Simulation summary

[HSE06 ΔSCF on r2SCAN+rVV10 geometries] bare (10-10) face of AlN, C atom (bonded to O and Mo, and to N of the surface; C-O 1.33 Å, C-Mo 2.22 Å, C-surface N 1.35 Å) of intact adsorbed Mo(CO)6, θ = 1.08 nm⁻² (remark: its lab check passed, but had no case like this; a bond of the surface opens; less sure, as electrons probably drifted into a level that the hole pulls down): core-level C 1s binding energy (from the vacuum level of the adsorbate-free surface, calibrated to one measured line) = 291.10 eV
[RPBE ΔSCF on r2SCAN+rVV10 geometries] Ru(0001)-(1×1)-H with H in all fcc hollows, C atom (in a molecule with no bond to the surface; bonded to H, 2 C and Hf; one of 5 alike) of intact adsorbed HfCp(NMe2)3, θ = 0.99 nm⁻² (remark: its lab check passed, but had no case like this; at best metastable, as a reacted form is lower; the hole is probably overscreened in this small cell; a charge-transfer final state, so the main line may lie higher): core-level C 1s binding energy (from the Fermi level, calibrated to one measured line) = 284.62 eV
[RPBE ΔSCF on r2SCAN+rVV10 geometries] pristine Al(111), C atom (in C3H9Pt; bonded to 3 H and Pt; C-Pt 2.13 Å; one of 2 alike) of reacted Pt(MeCp)Me3 (split into C3H9Pt (on Al) and C6H7 (on Al)), θ = 0.91 nm⁻² (remark: its lab check passed, but had no case like this; other products may be lower): core-level C 1s binding energy (from the Fermi level, calibrated to one measured line) = 283.49 eV
[HSE06 ΔSCF on r2SCAN+rVV10 geometries] bare Ge(100) slab with p(2×2) dimer buckling, C atom (bonded to 3 H and Ga; one of 3 alike) of intact adsorbed GaMe3, θ = 0.78 nm⁻² (remark: its lab check passed, but had no case like this; at best metastable, as a reacted form is lower): core-level C 1s binding energy (from the vacuum level of the adsorbate-free surface, calibrated to one measured line) = 287.37 eV
[r2SCAN ΔSCF on r2SCAN+rVV10 geometries] α-Al2O3 (0001) (hydroxylated, bridging OH: 15.3 nm⁻²), C atom (in a molecule with no bond to the surface; bonded to H and 2 N; C-N 1.33 to 1.35 Å) of intact adsorbed 1,2,4-triazole, θ = 0.73 nm⁻²: core-level C 1s binding energy (from the vacuum level of the adsorbate-free surface, calibrated to one measured line) = 290.84 eV
[PBEsol ΔSCF on r2SCAN+rVV10 geometries] bare hexagonal La2O3(0001), C atom (bonded to H and 2 C; one of 3 alike) of intact adsorbed aniline, coverage 0.83 per nm² (remark: its lab check passed, but had no case like this; a little less sure, as it converged slowly): core-level C 1s binding energy (from the vacuum level of the adsorbate-free surface, calibrated to one measured line) = 289.49 eV
[PBEsol ΔSCF on r2SCAN+rVV10 geometries] bare (100) face of MgO, C atom (bonded to 3 H and N; one of 8 alike) of intact adsorbed Zr(NMe2)4, θ = 0.71 nm⁻² (remark: its lab check passed, but had no case like this): core-level C 1s binding energy (from the vacuum level of the adsorbate-free surface, calibrated to one measured line) = 290.01 eV
[HSE06 ΔSCF on r2SCAN+rVV10 geometries] bare (111) face of Cu2O, C atom (bonded to 3 H and C) of intact adsorbed EtSH, θ = 0.81 nm⁻² (remark: its lab check passed, but had no case like this; another termination may be more stable; the surface is metastable, as it has a lower form): core-level C 1s binding energy (from the vacuum level of the adsorbate-free surface, calibrated to one measured line) = 290.55 eV
[HSE06 ΔSCF on r2SCAN+rVV10 geometries] NH2/H-terminated Si(100)-(2×1) (one of each per dimer, all NH2 on the same side of the dimer row), C atom (bonded to 3 H and C; one of 3 alike) of intact adsorbed GaEt3, θ = 0.85 nm⁻² (remark: its lab check passed, but had no case like this): core-level C 1s binding energy (from the vacuum level of the adsorbate-free surface, calibrated to one measured line) = 288.49 eV
[r2SCAN ΔSCF on r2SCAN+rVV10 geometries] pristine Mo(110), C atom (bonded to 4 C; one of 2 alike) of intact adsorbed 2,2,6,6-tetramethyl-3,5-heptanedione (enol), θ = 0.65 nm⁻² (remark: its lab check passed, but had no case like this): core-level C 1s binding energy (from the Fermi level, calibrated to one measured line) = 285.45 eV
[r2SCAN ΔSCF on r2SCAN+rVV10 geometries] dimer-reconstructed Si0.5Ge0.5(100) bearing OH on Si and H on Ge in all dimers, in an alternating left-right pattern along the row, C atom (in C4H10Al; bonded to 3 H and C; one of 2 alike) of reacted AlEt3 (split into C4H11AlO (with OH from the slab, with no bond to the surface) and C2H5 (on Si)), θ = 0.82 nm⁻² (remark: its lab check passed, but had no case like this; one random arrangement of the alloy; other products may be lower): core-level C 1s binding energy (from the vacuum level of the adsorbate-free surface, calibrated to one measured line) = 289.37 eV
[r2SCAN ΔSCF on r2SCAN+rVV10 geometries] clean (0001) surface of β-Si3N4, C atom (bonded to 3 H and N; one of 4 alike) of intact adsorbed SiMe2(NMe2)2, θ = 0.67 nm⁻² (remark: its lab check passed, but had no case like this; the surface is metastable, as it has a lower form; at best metastable, as a reacted form is lower): core-level C 1s binding energy (from the vacuum level of the adsorbate-free surface, calibrated to one measured line) = 291.22 eV
[RPBE ΔSCF on r2SCAN+rVV10 geometries] bare W(110), C atom (bonded to 3 H and Ga, and to W of the surface; one of 2 alike) of intact adsorbed GaMe3, coverage 0.88 per nm² (remark: its lab check passed, but had no case like this; at best metastable, as a reacted form is lower): core-level C 1s binding energy (from the Fermi level, calibrated to one measured line) = 283.46 eV
[PBEsol ΔSCF on r2SCAN+rVV10 geometries] clean 4H-SiC(11-20) surface, C atom (bonded to H and 2 C, and to Si of the surface) of intact adsorbed acetylacetone (enol), θ = 0.93 nm⁻² (remark: at best metastable, as a reacted form is lower): core-level C 1s binding energy (from the vacuum level of the adsorbate-free surface, calibrated to one measured line) = 289.21 eV, core-level C 1s binding-energy shift (relative to the substrate's own line) = 1.11 eV
[r2SCAN ΔSCF on r2SCAN+rVV10 geometries] fluorinated m-HfO2(001) with 7.6 bridging F/nm², C atom (in C4F5; bonded to 2 C, and to O of the surface) of reacted hexafluorobutadiene (split into C4F5 (on Hf and O) and F (on Hf)), θ = 0.95 nm⁻² (remark: its lab check passed, but had no case like this; one of several forms of this termination; the surface is metastable, as it has a lower form; other products may be lower): core-level C 1s binding energy (from the vacuum level of the adsorbate-free surface, calibrated to one measured line) = 292.74 eV
[PBEsol ΔSCF on r2SCAN+rVV10 geometries] amorphous InGaZnO4 with 6.9 OH per nm², C atom (in C2H7NSi; bonded to 3 H and N; one of 2 alike) of the adsorbed product of the step O-H* + O-SiH(NMe2)2* → (O)2SiH(NMe2)* + HNMe2 (earlier: SiH(NMe2)3 binds at O-H and loses NMe2 as HNMe2), coverage 0.86 per nm² (remark: its lab check passed, but had no case like this; one small patch, and a learned potential made the glass; the surface is metastable, as it has a lower form; the product may have lower forms): core-level C 1s binding energy (from the vacuum level of the adsorbate-free surface, calibrated to one measured line) = 290.38 eV
[HSE06 ΔSCF on r2SCAN+rVV10 geometries] surface-hydroxylated m-ZrO2(-111) (4.5 OH_br/nm²), C atom (in C6H18N3Ti; bonded to 3 H and N; one of 6 alike) of the adsorbed product of the step O-H* + Ti(NMe2)4 → O-Ti(NMe2)3* + HNMe2, θ = 0.75 nm⁻² (remark: its lab check passed, but had no case like this; the product may have lower forms): core-level C 1s binding energy (from the vacuum level of the adsorbate-free surface, calibrated to one measured line) = 290.01 eV
[PBEsol ΔSCF on r2SCAN+rVV10 geometries] (0001)-oriented wurtzite-phase ZnO, surface-hydroxylated to 5.6 bridging OH groups/nm², C atom (in C7H19N2Sn; bonded to H, 2 C and Sn) of the adsorbed product of the step O-H* + Sn(iPr)(NMe2)3 → O-Sn(iPr)(NMe2)2* + HNMe2, θ = 0.92 nm⁻² (remark: its lab check passed, but had no case like this; the slab has an unscreened polarization field; the slab's own field lowers the top's lines by roughly 0.2 eV against the substrate's; the product may have lower forms): core-level C 1s binding energy (from the vacuum level of the adsorbate-free surface, calibrated to one measured line) = 288.24 eV